Calculated properties

Co8NiIr (space group P3m1) / PBEsol / cell parameter a: 2.519 Å / length of lattice vector c: 19.87 Å / mass per unit volume: 10.98 g/cm^3 / nearest-neighbor distance averaged over all atoms: 2.429 Å
SrCa3Ir2Ag2N2 (space group Pmna) / PET-MAD-S 1.6 (machine-learned potential) / shear modulus (VRH average): 36.36 GPa / Young's modulus (Voigt–Reuss–Hill average): 93.90 GPa / maximum zone-centre vibrational frequency of the computational cell: 800.1 cm-1 / configurational energy (Fmmm ordering taken as zero): -2.179 meV/atom / νH: 0.291 / vL (polycrystal): 4.268 km/s
rhombohedral CsBiSSe (space group No. 160) / r2SCAN / electron band mass: 0.23 m0
andalusite (Al2SiO5) / LDA (VWN) / calculated Eg: 4.88 eV [experimental value: band gap = 9.2 eV (andalusite, 300 K, normal-incidence specular reflectance)]
CaSnTe2 (space group P4/mmm) / PBEsol / elastic modulus C44: 12.64 GPa / νH: 0.264 / vL (polycrystal): 3.734 km/s / transverse elastic wave velocity in the polycrystal: 2.114 km/s / Debye temperature from elastic constants: 221.8 K
Ga3AlTeSe3 (space group P3m1), at 1 GPa / rev-vdW-DF2 / calculated Eg: 0.43 eV
double perovskite Ba2LuRuO6 / LDA / magnetic moment: 0.28 μB/atom
trigonal Ni2AgCu2In (space group No. 156) / vdW-DF3-opt1 / density of states N(E) averaged over approximately EF ± 0.2 eV: 0.475 states/eV per atom
trigonal NaLiZnO2 (space group No. 156) / HSEsol / calculated smallest valence-to-conduction band gap at the same k-point: 3.267 eV / directional harmonic mean hole mass ⟨1/mh*⟩⁻¹: 1.153 m0
orthorhombic TiMoAs2 (space group No. 26), +1% strain applied along the [001] axis / PBEsol / density of states N(E) averaged over approximately EF ± 0.2 eV: 0.448 states/eV per atom / energy difference ΔE with respect to the unstrained lattice: 0.846 meV/atom / uniaxial stress (+ tensile, − compressive): 1.707 GPa
KCd2F5 (space group Immm) / HSE06+BSE / binding energy of the first direct exciton: 1.108 eV / lowest bright exciton energy: 4.545 eV / n(589 nm) with excitonic effects: 1.593
monoclinic Mg2ScCrO6 (space group No. 12) / r2SCAN / volume: 10.3 Å3/atom
Na2AgP (space group Cmcm) / LDA (remark: doubtful: it includes the strain energy of another functional's geometry) / formation energy from the elements: -0.35 eV/atom
tetragonal Mn2CoSi (space group No. 139) / LDA / minimum optical phonon frequency ω_min at the Γ point (imaginary modes negative): 176.1 cm-1
tetragonal Fe3InCd2 (space group No. 123) / PBEsol+DMFT / highest long-lived on-site d-electron moment in the paramagnetic (PM) phase: 2.348 μ_B / largest instantaneous d-shell moment m_inst: 2.570 μ_B
tetragonal Ba3Sc2Cu2O5S2 (space group No. 139), (110) plane strained biaxially by +0.5% / MACE-MPA-0 (machine-learned potential) / energy difference ΔE with respect to the unstrained lattice: 0.401 meV/atom / mean biaxial stress (tension positive): 0.761 GPa
trigonal NaScW2O8 (space group No. 164) / r²SCAN+rVV10 / calculated smallest valence-to-conduction band gap at the same k-point: 4.595 eV
CrO (space group P42/mmc), -2.4% biaxial strain in the (001) plane, other dimensions held / SCAN0 / magnetic moment: 0.00 μB/atom
trigonal Mg2Hg2SSe3 (space group No. 156), cell parameters taken from Mg2Cd2SSe3 / HSE06 / calculated smallest valence-to-conduction band gap at the same k-point: 1.039 eV / shear modulus (VRH average): 16.67 GPa / Young's modulus (Voigt–Reuss–Hill average): 45.36 GPa / elastic modulus C11: 78.25 GPa / elastic modulus C12: 46.45 GPa / elastic modulus C13: 38.23 GPa
Ni3Ag (space group Pmm2) / PBEsol / magnetic moment: 0.38 μB/atom
hexagonal ZrScGa4 (space group No. 191) / r2SCAN / cell parameter a: 4.257 Å / length of lattice vector c: 6.647 Å / mass per unit volume: 6.606 g/cm^3 / nearest-neighbor distance averaged over all atoms: 2.628 Å
SmAg2Zn (space group R-3m) / HSE06 (remark: doubtful: it includes the strain energy of another functional's geometry) / ΔE relative to C2/c: 117.8 meV/atom
orthorhombic FePd3Ni4 (space group No. 71) / PET-OMat-S (machine-learned potential) / volume: 12.7 Å3/atom
orthorhombic GaSc2N3 (space group No. 63), Cmcm ordering, 44% unlike pairs / PET-MAD-S 1.6 (machine-learned potential) / configurational energy (Amm2 ordering taken as zero): -18.00 meV/atom
C8H12Cl4N4O2V2 (space group P-1), at 1 GPa / SCAN+rVV10 / maximum local spin moment: 1.006 μ_B
tetragonal ScPt2Ga7 (space group No. 139) / MS2 (remark: doubtful: it includes the strain energy of another functional's geometry) / formation energy from the elements: -0.60 eV/atom
orthorhombic Cd4SeSPo2 (space group No. 39) / HSE06 / configurational energy (I-4 ordering taken as zero): 1.177 meV/atom
NaLi2AgI4 (space group I-4) / PBEsol / calculated Eg: 3.06 eV
trigonal GeAs4S7 (space group No. 164) / rev-vdW-DF2 / elastic modulus C33: 45.68 GPa / elastic modulus C44: 23.59 GPa / νH: 0.223
CsRbK2Pt2Te4 (space group C2), +1% biaxial strain in the (010) plane / HSE06 / volume: 35.9 Å3/atom
trigonal Pt2Ni3Pb4 (space group No. 156), cell parameters taken from Pt2Ni3Sn4 / PBEsol / elastic modulus C33: 279.1 GPa / elastic modulus C44: 65.30 GPa / νH: 0.363 / vL (polycrystal): 4.084 km/s / transverse elastic wave velocity in the polycrystal: 1.892 km/s / Debye temperature from elastic constants: 245.8 K
cubic FeCoAl4O8 (space group No. 216) / MACE-MPA-0 (machine-learned potential) (remark: not the ground state) / shear modulus (VRH average): 78.57 GPa / Young's modulus (Voigt–Reuss–Hill average): 206.9 GPa / elastic modulus C11: 251.2 GPa / elastic modulus C12: 156.3 GPa / elastic modulus C44: 110.2 GPa / νH: 0.317